According to RPBE//rev-vdW-DF2, the reaction SiFN(CH3)2* → N(CH3)2* + SiF* on Si-terminated IrSi(011) (axes b < a < c) has an activation barrier relative to the adsorbed reactant of 0.65 eV.
According to RPBE//rev-vdW-DF2, SiHF* → SiF* + H* on Ir(111) (remark: the saddle is mainly another motion than the bond's breaking) has an activation barrier relative to the adsorbed reactant of 0.06 eV.
According to RPBE//rev-vdW-DF2, the reaction Ru(dmbd)(CO)2* → Ru(CO)2* + dmbd* on Ru/Si-terminated CsCl-type RuSi(110) (dmbd: 2,3-dimethylbutadiene) (remark: the saddle has no imaginary mode on a rigid slab) has an activation barrier relative to the adsorbed reactant of 1.39 eV.
According to RPBE//rev-vdW-DF2, the reaction Rh(acac)(CO)2* → Rh(acac)(CO)* + CO* on Rh(111) precovered with 5.1 O per nm² (1.57 nm² cell, acac: acetylacetonate) (remark: the reactant is unbound in this method, so this means little) has an activation barrier relative to the adsorbed reactant of 0.46 eV.
At the r²SCAN+rVV10//rev-vdW-DF2 level, CH₃NH(a) → CH₂NH(a) + H(a) on the Al-terminated (001) face of θ-CuAl₂ (remark: the same calculation in rev-vdW-DF2 missed its lab check; the barrier may be too low, as DFT didn't follow the whole path) shows an activation barrier relative to the adsorbed reactant of 1.69 eV.
According to optB88-vdW//rev-vdW-DF2, the surface reaction Al(CH₃CH(CH₂)CH₃)Cl₂(ads) → AlCl₂(ads) + CH₃CH(CH₂)CH₃(ads) on the Al termination of RuAl(100) (remark: the same calculation in rev-vdW-DF2 missed its lab check) has an activation barrier relative to the adsorbed reactant of 1.14 eV and a transition-state energy referenced to the vapor-phase reactant of -1.31 eV.
According to optB88-vdW//rev-vdW-DF2, the decomposition of an adsorbed C6 chain to adsorbed CCCC and adsorbed C2 on aluminum-terminated Al₃Ta(110) (chain-C6: a chain of bare carbon atoms) (remark: the same calculation in rev-vdW-DF2 missed its lab check) has an activation barrier relative to the adsorbed reactant of 0.93 eV.
At the rev-vdW-DF2 level, SiClN(CH₃)₂* → SiN(CH₃)₂* + Cl* on C49 TiSi₂(021) (Si-terminated, a < c < b setting) (remark: this method missed its lab check) shows an activation barrier relative to the adsorbed reactant of 0.56 eV.